First-principles data

Crystal & Symmetry & System & Method & Remark & Result \\
\hline
AlN & P6$_3$mc & hexagonal wurtzite, tensile loading parallel to [2$\bar{1}$$\bar{1}$0], cell otherwise free to deform & DFT (PBEsol) & - & true tensile stress at 15% strain 30.8 GPa; true tensile stress at 15.7% strain 31.0 GPa; true tensile stress at 16.2% strain 31.2 GPa; true tensile stress at 16.6% strain 30.4 GPa \\
Ge & Fd-3m & in uniaxial strain normal to (111), lateral lattice held & DFT (r2SCAN) & - & true tensile stress at 1.2% strain 1.89 GPa; true tensile stress at 3% strain 4.37 GPa; true tensile stress at 6% strain 8.04 GPa; true tensile stress at 9% strain 10.9 GPa; true tensile stress at 12% strain 12.9 GPa; true tensile stress at 15% strain 14.0 GPa \\
Si & Fd-3m & ordered alloy with Se on 1 of 16 Si sites, neutral Si15Se cell of symmetry F-43m, in tension along [111], other stresses relaxed & RPBE & the structure may change to another form before the highest stress & true tensile stress at 20% strain 12.0 GPa \\
BN & F$\bar{4}$3m & [110] tensile deformation with full transverse and shear relaxation & DFT (PBEsol) & past the first instability in r2SCAN & true tensile stress at 15% strain 80.9 GPa; true tensile stress at 17.5% strain 85.7 GPa; true tensile stress at 20% strain 88.5 GPa; true tensile stress at 22.5% strain 89.4 GPa; true tensile stress at 25% strain 88.8 GPa; true tensile stress at 27.5% strain 86.5 GPa \\
SiO$_2$ & P3$_1$21 & α-quartz phase, tensile loading in the [0001] direction, remaining stresses relaxed to zero & DFT (PBEsol) & - & true tensile stress at 1% strain 0.90 GPa; true tensile stress at 2.5% strain 2.20 GPa; true tensile stress at 5% strain 4.26 GPa; true tensile stress at 7.5% strain 6.37 GPa; true tensile stress at 8.8% strain 7.23 GPa; true tensile stress at 10% strain 8.70 GPa \\
Ga$_2$O$_3$ & C2/m & monoclinic β-gallia structure with a > c > b and β = 104°, tensile loading in the [001] direction, all other stresses zero & DFT (r2SCAN) & - & true tensile stress at 1% strain 2.28 GPa; true tensile stress at 2.5% strain 5.88 GPa; true tensile stress at 5% strain 11.0 GPa; true tensile stress at 6.2% strain 13.2 GPa; true tensile stress at 7.5% strain 14.9 GPa; true tensile stress at 7.8% strain 15.0 GPa \\
Al2O3 & R-3c & corundum-type structure, in tension along [10-10], other stresses relaxed & RPBE & - & true tensile stress at 1% strain 3.54 GPa; true tensile stress at 2.5% strain 8.49 GPa; true tensile stress at 5% strain 15.5 GPa; true tensile stress at 7.5% strain 20.5 GPa; true tensile stress at 8.8% strain 21.9 GPa; true tensile stress at 10% strain 22.4 GPa \\
GaAs & F$\bar{4}$3m & [111] tensile deformation with full transverse and shear relaxation & DFT (PBEsol) & - & true tensile stress at 1% strain 1.30 GPa; true tensile stress at 2.5% strain 3.15 GPa; true tensile stress at 5% strain 6.03 GPa; true tensile stress at 7.5% strain 8.54 GPa; true tensile stress at 10% strain 10.6 GPa; true tensile stress at 12.5% strain 12.0 GPa \\
Ir & Fm$\bar{3}$m & uniaxial tension along [111] superimposed on a constant hydrostatic pressure of 4 GPa, other stress components relaxed, stress and strain relative to the hydrostatic state & RPBE & past the first instability in r2SCAN & true tensile stress at 10% strain 41.3 GPa; true tensile stress at 12.5% strain 45.1 GPa; true tensile stress at 15% strain 46.7 GPa; true tensile stress at 17.5% strain 47.2 GPa; true tensile stress at 20% strain 46.9 GPa; true tensile stress at 22.5% strain 45.5 GPa \\
NiAl & Pm-3m & under a constant hydrostatic pressure of 8 GPa, in tension along [111], other stresses relaxed, stress and strain counted from the hydrostatic state & RPBE & past the first instability in r2SCAN & true tensile stress at 30% strain 24.7 GPa; true tensile stress at 32.5% strain 24.2 GPa \\
Si3N4 & P63/m & β-Si3N4-type structure, in uniaxial strain normal to (0001), lateral lattice held & RPBE & - & true tensile stress at 1.2% strain 5.92 GPa; true tensile stress at 3% strain 13.9 GPa; true tensile stress at 6% strain 25.5 GPa; true tensile stress at 9% strain 34.7 GPa; true tensile stress at 12% strain 41.8 GPa; true tensile stress at 15% strain 47.0 GPa \\
MoSi$_2$ & I4/mmm & C11b phase, tensile loading in the [100] direction with the other stresses relaxed, hydrostatic pressure fixed at 8 GPa, stress and strain measured from the hydrostatically loaded state & RPBE & past the first instability in r2SCAN & true tensile stress at 15% strain 38.0 GPa; true tensile stress at 16.2% strain 37.3 GPa; true tensile stress at 17.5% strain 34.8 GPa \\
Al & Fm$\bar{3}$m & tensile axis [100], superimposed isotropic tension held at 2 GPa, remaining stresses relaxed, with the hydrostatically expanded crystal as the stress and strain reference & DFT (r2SCAN) & past the first instability in r2SCAN & true tensile stress at 35% strain 13.0 GPa \\
Mo & Im$\bar{3}$m & strained along the (110) plane normal, no lateral cell relaxation & DFT (r2SCAN) & - & true tensile stress at 1.2% strain 4.96 GPa; true tensile stress at 3% strain 11.8 GPa; true tensile stress at 6% strain 21.5 GPa; true tensile stress at 9% strain 29.3 GPa; true tensile stress at 12% strain 35.1 GPa; true tensile stress at 15% strain 38.9 GPa \\
Ru2Al3 & I4/mmm & Os2Al3-type structure, in tension along [100], other stresses relaxed & RPBE & - & true tensile stress at 1% strain 2.31 GPa; true tensile stress at 2.5% strain 5.55 GPa; true tensile stress at 5% strain 10.4 GPa; true tensile stress at 7.5% strain 14.5 GPa; true tensile stress at 10% strain 17.8 GPa; true tensile stress at 11.2% strain 18.7 GPa \\
Rh & Fm-3m & under a constant hydrostatic tension of 2 GPa, in tension along [111], other stresses relaxed, stress and strain counted from the hydrostatic state & DFT (r2SCAN) & run without spin, though a magnetic state lies lower at the highest stress; past the first instability in r2SCAN & true tensile stress at 10% strain 30.9 GPa; true tensile stress at 12.5% strain 34.3 GPa; true tensile stress at 15% strain 36.3 GPa; true tensile stress at 17.5% strain 37.5 GPa; true tensile stress at 20% strain 38.0 GPa; true tensile stress at 22.5% strain 37.8 GPa \\
HfO$_2$ & P2$_1$/c & baddeleyite lattice, a < b < c, β = 100°, stretched along [101], other σ$_{ij}$ = 0 & RPBE & - & true tensile stress at 1% strain 2.06 GPa; true tensile stress at 2.5% strain 4.60 GPa; true tensile stress at 3.8% strain 5.89 GPa; true tensile stress at 4.4% strain 6.15 GPa; true tensile stress at 5% strain 5.98 GPa; true tensile stress at 7.5% strain -1.15 GPa \\
InP & F$\bar{4}$3m & [211] tensile deformation with full transverse and shear relaxation & RPBE & - & true tensile stress at 1% strain 0.80 GPa; true tensile stress at 2.5% strain 1.99 GPa; true tensile stress at 5% strain 3.89 GPa; true tensile stress at 7.5% strain 5.63 GPa; true tensile stress at 10% strain 7.16 GPa; true tensile stress at 12.5% strain 8.42 GPa \\
TaN & Fm$\bar{3}$m & [110] tensile deformation with full transverse and shear relaxation & RPBE & in r2SCAN the structure is unstable, or nearly so, even before it's strained & true tensile stress at 10% strain 6.47 GPa \\
TiSi$_2$ & Fddd & C54 cell with b < a < c, [110] tension with full relaxation of lateral and shear stresses & DFT (r2SCAN) & - & true tensile stress at 17.5% strain 11.6 GPa \\
WSi$_2$ & I4/mmm & C11b phase, tensile loading in the [001] direction with the other stresses relaxed, hydrostatic pressure fixed at 4 GPa, stress and strain measured from the hydrostatically loaded state & DFT (PBEsol) & past the first instability in r2SCAN & true tensile stress at 10% strain 34.4 GPa; true tensile stress at 12.5% strain 37.6 GPa; true tensile stress at 15% strain 39.2 GPa; true tensile stress at 17.5% strain 40.1 GPa; true tensile stress at 20% strain 39.8 GPa; true tensile stress at 22.5% strain 39.0 GPa \\
MgO & Fm$\bar{3}$m & [111] tensile deformation with full transverse and shear relaxation & RPBE & - & true tensile stress at 1% strain 3.11 GPa; true tensile stress at 2.5% strain 7.73 GPa; true tensile stress at 5% strain 15.2 GPa; true tensile stress at 7.5% strain 22.3 GPa; true tensile stress at 10% strain 28.9 GPa; true tensile stress at 12.5% strain 35.1 GPa \\
Ru & P6$_3$/mmc & strained along the (0001) plane normal, no lateral cell relaxation & RPBE & past the first instability in r2SCAN & true tensile stress at 9% strain 37.9 GPa; true tensile stress at 12% strain 44.6 GPa; true tensile stress at 15% strain 48.6 GPa; true tensile stress at 18% strain 50.1 GPa; true tensile stress at 21% strain 49.7 GPa; true tensile stress at 24% strain 48.3 GPa \\
SiC & P63mc & 4H polytype, in tension along [0001], other stresses relaxed & DFT (r2SCAN) & - & true tensile stress at 1% strain 5.58 GPa; true tensile stress at 2.5% strain 13.5 GPa; true tensile stress at 5% strain 25.3 GPa; true tensile stress at 7.5% strain 35.0 GPa; true tensile stress at 10% strain 42.4 GPa; true tensile stress at 12.5% strain 47.0 GPa \\
RuAl & Pm$\bar{3}$m & uniaxial tension along [100] superimposed on a constant hydrostatic pressure of 8 GPa, other stress components relaxed, stress and strain relative to the hydrostatic state & DFT (PBEsol) & - & true tensile stress at 15% strain 26.1 GPa; true tensile stress at 16.2% strain 25.7 GPa; true tensile stress at 17.5% strain 24.4 GPa \\
TiN & Fm$\bar{3}$m & strained along the (110) plane normal, no lateral cell relaxation & RPBE & past the first instability in r2SCAN & true tensile stress at 27% strain 51.2 GPa; true tensile stress at 30% strain 51.2 GPa; true tensile stress at 33% strain 51.0 GPa; true tensile stress at 36% strain 50.5 GPa; true tensile stress at 39% strain 49.9 GPa \\
W & Im$\bar{3}$m & [221] tensile deformation with full transverse and shear relaxation & RPBE & - & true tensile stress at 15% strain 31.7 GPa; true tensile stress at 17.5% strain 34.6 GPa; true tensile stress at 20% strain 36.7 GPa; true tensile stress at 22.5% strain 38.3 GPa; true tensile stress at 25% strain 39.3 GPa; true tensile stress at 26.4% strain 39.4 GPa \\
Cu & Fm-3m & under a constant hydrostatic pressure of 8 GPa, in tension along [111], other stresses relaxed, stress and strain counted from the hydrostatic state & RPBE & past the first instability in r2SCAN & true tensile stress at 12.5% strain 20.6 GPa; true tensile stress at 15% strain 22.7 GPa; true tensile stress at 17.5% strain 24.3 GPa; true tensile stress at 20% strain 25.4 GPa; true tensile stress at 22.5% strain 26.1 GPa; true tensile stress at 25% strain 26.3 GPa \\
GaN & P6$_3$mc & hexagonal wurtzite, tensile loading parallel to [2$\bar{1}$$\bar{1}$3], cell otherwise free to deform & RPBE & - & true tensile stress at 1% strain 2.45 GPa; true tensile stress at 2.5% strain 6.02 GPa; true tensile stress at 5% strain 11.7 GPa; true tensile stress at 7.5% strain 16.8 GPa; true tensile stress at 10% strain 21.2 GPa; true tensile stress at 12.5% strain 25.0 GPa \\
CaF$_2$ & Fm$\bar{3}$m & fluorite lattice, pulled along [100], free to deform laterally and in shear & DFT (r2SCAN) & past the first instability in r2SCAN & true tensile stress at 12.5% strain 17.0 GPa; true tensile stress at 15% strain 20.0 GPa; true tensile stress at 17.5% strain 22.8 GPa; true tensile stress at 20% strain 25.5 GPa; true tensile stress at 22.5% strain 28.1 GPa; true tensile stress at 25% strain 30.4 GPa \\
Ta & Im-3m & in tension along [221], other stresses relaxed & DFT (r2SCAN) & - & true tensile stress at 15% strain 17.4 GPa; true tensile stress at 17.5% strain 19.9 GPa; true tensile stress at 20% strain 22.1 GPa \\
BaTiO3 & P4mm & tetragonal perovskite structure, in tension along [110], other stresses relaxed & RPBE & in r2SCAN the structure is unstable, or nearly so, even before it's strained & true tensile stress at 30% strain 37.8 GPa; true tensile stress at 32.5% strain 39.1 GPa; true tensile stress at 35% strain 40.1 GPa; true tensile stress at 37.5% strain 40.8 GPa; true tensile stress at 40% strain 41.4 GPa; true tensile stress at 42.5% strain 41.7 GPa \\